Crystal & Space group & Theory & Result \\
\hline
Cs$_2$MnF$_5$ & P4/mmm & r²SCAN+U & Bader volume averaged over Cs sites 34.8 Å^3; Bader volume averaged over Mn sites 7.5 Å^3; Bader volume averaged over F sites 15.5 Å^3 \\
Ba$_2$Sr$_6$PdPt & Fm-3m & DFT-r2SCAN & Bader volume averaged over Ba sites 57.0 Å^3; Bader volume averaged over Sr sites 33.6 Å^3; Bader volume averaged over Pd sites 59.9 Å^3; Bader volume averaged over Pt sites 60.3 Å^3 \\
Zn$_2$P$_2$Se$_6$ & C2/m & r²SCAN+rVV10 & Bader volume averaged over Zn sites 12.4 Å^3; Bader volume averaged over P sites 14.6 Å^3; Bader volume averaged over Se sites 29.3 Å^3 \\
SrRhAl$_3$ & P4/nmm & DFT-r2SCAN & Bader volume averaged over Sr sites 22.5 Å^3; Bader volume averaged over Rh sites 25.1 Å^3; Bader volume averaged over Al sites 18.7 Å^3 \\